Computed values

1. BiHgITe (space group P3m1, trigonal): r2SCAN+rVV10 theoretical least direct gap 1.39 eV, theoretical band gap with spin-orbit coupling 0.36 eV
2. O₆PmSbSn (space group P3̄1c, trigonal): HSE06 hybrid DFT (remark: 4f levels left out) theoretical least direct gap 5.08 eV, theoretical band gap with spin-orbit coupling 5.00 eV, theoretical least direct gap with spin-orbit coupling 5.07 eV
3. dicalcium aluminosilicate (space group P2₁, monoclinic): HSE06 hybrid DFT theoretical least direct gap 6.49 eV, theoretical band gap with spin-orbit coupling 6.12 eV [lab value: Ca2Al2SiO7 (tetragonal, P-421m): optical gap = 5.74 eV (powder, host absorption edge, undoped, diffuse reflectance)]
4. Bi₂CaF₈ (space group I4/mmm, tetragonal): HSE06 hybrid DFT theoretical least direct gap 5.37 eV, theoretical band gap with spin-orbit coupling 4.54 eV, theoretical least direct gap with spin-orbit coupling 4.77 eV
5. CsF₈NbTl₂ (space group P2/m, monoclinic): r2SCAN meta-GGA theoretical least direct gap 3.04 eV, theoretical band gap with spin-orbit coupling 3.01 eV
6. Ce2Hf2O7 (space group Fd-3m): HSE06 hybrid DFT theoretical least direct gap 3.80 eV
7. Br₇In₂RbSn₂ (space group Imm2, orthorhombic): HSE06 hybrid DFT theoretical least direct gap 1.93 eV, theoretical band gap with spin-orbit coupling 1.75 eV, theoretical least direct gap with spin-orbit coupling 1.75 eV
8. Cs₂Li₂NpSe₄ (space group C2/m, monoclinic): HSE06 hybrid DFT theoretical least direct gap 2.21 eV
9. cubic dipotassium hexabromoplatinate: HSE06 hybrid DFT theoretical least direct gap 2.01 eV, theoretical band gap with spin-orbit coupling 1.94 eV, theoretical least direct gap with spin-orbit coupling 2.04 eV
10. GeLi₂PbTe₄ (space group Cm, monoclinic): HSE06 hybrid DFT theoretical least direct gap 1.14 eV, theoretical band gap with spin-orbit coupling 0.94 eV, theoretical least direct gap with spin-orbit coupling 1.08 eV
11. Ca₂S₄Sn (space group Cmmm, orthorhombic): HSE06 hybrid DFT theoretical least direct gap 2.06 eV, theoretical band gap with spin-orbit coupling 2.06 eV, theoretical least direct gap with spin-orbit coupling 2.06 eV [lab value: Ca2S4Sn (orthorhombic): band gap = 2.32 eV]
12. O₅PaTiTl (space group C2/c, monoclinic): HSE06 hybrid DFT theoretical least direct gap 4.43 eV, theoretical band gap with spin-orbit coupling 4.28 eV, theoretical least direct gap with spin-orbit coupling 4.28 eV
13. Ag₂HgNpO₆ (space group P1̄, triclinic): HSE06 hybrid DFT theoretical least direct gap 0.91 eV, theoretical band gap with spin-orbit coupling 0.74 eV
14. ordered Ag₂Se₀.₅S₀.₅ (space group I4₁md, tetragonal): HSE06 hybrid DFT theoretical least direct gap 0.90 eV, theoretical band gap with spin-orbit coupling 0.88 eV
15. O₁₆Sr₂Zr₇ (space group R3̄, rhombohedral): HSE06 hybrid DFT theoretical least direct gap 5.83 eV, theoretical band gap with spin-orbit coupling 5.67 eV
16. Cr₂O₁₃Ti₅ (space group P1̄, triclinic): HSE06 hybrid DFT theoretical least direct gap 2.86 eV